{"compound": "Sc₅SiSeS₃", "space_group": "No. 8", "method": "MS1", "theoretical band gap [eV]": 0.0}
{"compound": "Ba2MgSn6", "space_group": "P-3m1", "system": "(10-10) surface, 12.0 Å film", "method": "HSE06 hybrid DFT", "theoretical band gap [eV]": 0.0}
{"compound": "Ca₂LaBiO₆", "space_group": "No. 148", "method": "HISS+SOC", "theoretical band gap [eV]": 4.7}
{"compound": "Y₂Co₂Ga (100)", "space_group": "No. 65", "system": "t_film = 5.6 Å", "method": "PBEsol+DMFT", "theoretical band gap [eV]": 0.0}
{"compound": "In3Al2GaAs3Sb3", "space_group": "P31m", "method": "HSE06 hybrid DFT", "theoretical band gap [eV]": 0.6}
{"compound": "BaRhPdSb₂", "system": "thin (100)-oriented layer, ~9 Å thick, indexed on the ordered crystal's axes", "method": "HSE06 hybrid DFT", "theoretical band gap [eV]": 0.0}
{"compound": "Cd4SnSe5", "space_group": "I4/mmm", "method": "r2SCAN+rVV10", "theoretical band gap [eV]": 0.0}
{"compound": "Ni₂MnFe", "space_group": "No. 5", "method": "HSE06 hybrid DFT", "theoretical band gap [eV]": 0.0}
{"compound": "Ti₃MoCo₂Si₂Ge", "space_group": "No. 6", "method": "r2SCAN meta-GGA", "theoretical band gap [eV]": 0.0}
{"compound": "MgHfO₃ (101̄1)", "space_group": "No. 148", "system": "t_film = 13.1 Å", "method": "HSEsol", "theoretical band gap [eV]": 5.2}
{"compound": "Co₄Cu", "system": "thin (110)-oriented layer, around 12 Å thick, {210} surface in the parent cubic setting, substitutional Pt on the outermost Co sites", "method": "HSE06 hybrid DFT", "theoretical band gap [eV]": 0.0}
{"compound": "Tl2Pb2Se3", "space_group": "C2/m", "system": "(110) surface, 8.2 Å film", "method": "r2SCAN+SOC", "theoretical band gap [eV]": 1.3}
{"compound": "BaMnFeAs₂ (100)", "space_group": "No. 119", "system": "t_film = 3.9 Å", "method": "HSE03", "theoretical band gap [eV]": 0.0}
{"compound": "CaY₂Au₃ (110)", "space_group": "No. 123", "system": "t_film = 10.1 Å", "method": "optB88-vdW", "theoretical band gap [eV]": 0.0}
{"compound": "LaPtGa₃", "space_group": "No. 107", "method": "HISS", "theoretical band gap [eV]": 0.0}
{"compound": "YZnRhGe₂ (100)", "space_group": "No. 119", "system": "t_film = 8.0 Å", "method": "DFT-LDA", "theoretical band gap [eV]": 0.0}
{"compound": "Sn₃GeSi₂", "space_group": "No. 119", "method": "N12-SX", "theoretical band gap [eV]": 0.9}
{"compound": "MoCrAs₂P₂", "space_group": "No. 8", "method": "HSE06 hybrid DFT", "theoretical band gap [eV]": 0.0}
{"compound": "SrMgAu₂Ge₂ (112̄0)", "space_group": "No. 164", "system": "t_film = 8.9 Å", "method": "DFT (PBEsol)", "theoretical band gap [eV]": 0.0}
{"compound": "tetragonal perovskite SrHfO₃", "method": "DFT (PBEsol)", "theoretical band gap [eV]": 4.1, "experiment": "SrHfO3 (cubic perovskite, Pm-3m): band gap = 6.1 eV"}
{"compound": "CaMgSb₂ (100)", "space_group": "No. 59", "system": "t_film = 8.7 Å", "method": "HISS", "theoretical band gap [eV]": 0.5}
{"compound": "Y₂Te₃ (100)", "space_group": "No. 70", "system": "t_film = 8.6 Å", "method": "r2SCAN meta-GGA", "theoretical band gap [eV]": 1.2}
{"compound": "AgAuIn₂O₄", "space_group": "No. 10", "method": "r2SCANh", "theoretical band gap [eV]": 1.4}
{"compound": "CuSnSbSe₃ (010)", "space_group": "No. 11", "system": "t_film = 8.0 Å", "method": "HSE12s", "theoretical band gap [eV]": 0.9}
{"compound": "Si₄CGe₃", "space_group": "No. 115", "method": "SCAN", "theoretical band gap [eV]": 0.0}
{"compound": "IrAuSn₄ (101)", "space_group": "No. 123", "system": "t_film = 7.5 Å", "method": "HISS", "theoretical band gap [eV]": 0.0}
{"compound": "ThOsSi₃ (100)", "space_group": "No. 107", "system": "t_film = 10.5 Å", "method": "HSE06 hybrid DFT", "theoretical band gap [eV]": 0.0}
{"compound": "Rb₃Na₂AuSb₂ (101̄0)", "space_group": "No. 166", "system": "t_film = 8.3 Å", "method": "r2SCAN meta-GGA", "theoretical band gap [eV]": 0.0}
{"compound": "AgAl", "space_group": "No. 12", "method": "HSEsol", "theoretical band gap [eV]": 0.0}
{"compound": "YSc₂N (112̄0)", "space_group": "No. 166", "system": "t_film = 9.7 Å", "method": "v2-sregTM", "theoretical band gap [eV]": 0.0}
{"compound": "MoW₂FeS₄", "space_group": "No. 2", "method": "HSE06 hybrid DFT", "theoretical band gap [eV]": 0.7}
{"compound": "V₄O₂HF₇", "space_group": "No. 1", "method": "HSE06 hybrid DFT", "theoretical band gap [eV]": 2.7}